crystal, space group, system, method, remark, result, lab value
monoclinic ZrO2, -, "Se-for-O substitution, charge +2, on the O site with 3 Zr at 2.05 to 2.16 Å, atom: Zr with 6 O at 2.02 to 2.18 Å and 1 Se at 2.96 Å, 2.3 Å from the defect", HSE06 ΔSCF on r²SCAN geometries, "such values missed their lab check, which had only other elements", core-level Zr 3d binding-energy shift (relative to the perfect crystal) 0.55 eV, -
bare Ta(110), -, "surface Ta atom (bonded to 10 Ta, and to Zn of the adsorbate; level with the adsorbate-free surface's top heavy atom; one of 3 alike) beside reacted ZnEt2 (split into C2H5Zn (on Ta) and C2H5 (on Ta)), coverage 0.81 per nm²", r²SCAN+rVV10, other products may be lower, shortest bond length Ta-Ta 2.76 Å; longest bond length Ta-Ta 3.31 Å; bond length Ta-Zn (to the adsorbate) 2.88 Å, -
tetragonal (P42/nmc) Hf0.5Zr0.5O2 with Si on 6.25% of the cation sites and Ce on 6.25% of the cation sites, -, "stress-free, one quasi-random Hf14Zr14Si2Ce2O64 cell", DFT-PBEsol, "the same calculation in r2SCAN+rVV10 missed its lab check; the tetragonal cell is distorted, and is tetragonal only on average; the cell is held, and may deform if free; linear only in small fields; functionals disagree widely", mean static permittivity (at fixed strain) 35.6; lowest principal static permittivity (at fixed strain) 20.4; middle principal static permittivity (at fixed strain) 41.0; highest principal static permittivity (at fixed strain) 45.5, -
amorphous In-Ga-Zn oxide (In:Ga:Zn = 5:1:6), -, "Zn atom (bonded to 5 O; 3.95 Å from the defect) at interstitial H (charge -1; as H on metal; nearest metals In at 1.9 Å, In at 2.1 Å, Zn at 2.7 Å, Zn at 2.9 Å and In at 3.1 Å)", LAK on r²SCAN geometries, "such values missed their lab check; a learned potential made the glass; usually not the lowest form at this charge; the sign means little, as η is near 1", quadrupole coupling C_Q of ⁶⁷Zn 23.4 MHz, -
sapphire (Al2O3), -, "N-for-O substitution complexed with a Hf-for-Al substitution, lowest formation energy configuration for each q", DFT-HSE06, the supercell may bias an open shell's anisotropy; not checked against measurements, "change in formation energy at a hydrostatic volume change of -1.5% (charge +1, Fermi level at the valence band top) 301 meV; change in formation energy at a hydrostatic volume change of +1.5% (charge +1, Fermi level at the valence band top) -291 meV; change in formation energy at -2% biaxial strain in the (001) plane (charge +1, Fermi level at the valence band top) 749 meV; change in formation energy at +2% biaxial strain in the (001) plane (charge +1, Fermi level at the valence band top) -501 meV; change in formation energy at -1% strain under uniaxial stress along [100] in the most favourable orientation (charge +1, Fermi level at the valence band top) 120 meV; change in formation energy at +1% strain under uniaxial stress along [100] in the most favourable orientation (charge +1, Fermi level at the valence band top) -109 meV", -
baddeleyite-type HfO2, -, "O vacancy defect complexed with a Sc-for-Hf substitution, O sublattice position coordinated by 4 Hf atoms, mean separation 2.20 Å, total spin magnetization 1 μB (charge state 0), 0 μB (charge state -1), metastable state of the 0 defect", HISS + one-dimensional multiphonon theory with HSE06 coupling, "such values missed their lab check badly, and real capture can be far faster", direct multiphonon capture cross-section at 300 K (electron capture at charge 0) 5.4e-17 cm², -
S2 Zr1, P-3m1, 1T-type polytype, r²SCAN+rVV10, on a k-mesh that may miss the band edges, calculated band gap 1.17 eV, band gap 1.82 eV
"Cr adatom on monolayer 1H-MoS2 (free-standing, one S vacancy in the upper face) under 2% biaxial tension", -, adsorption site on approach from below, r²SCAN+rVV10, -, Bader charge of Cr 0.95 e; Hirshfeld moment of Cr 4.26 μB; net spin moment 4 μB; shortest Cr-S distance 2.37 Å; shortest Cr-Mo distance 2.84 Å, -